Within DFT (r2SCAN), NbTcP (Pnma) is found to have a (ρλ)_max (worst transport axis) of 20.4 ×10⁻¹⁶ Ω m².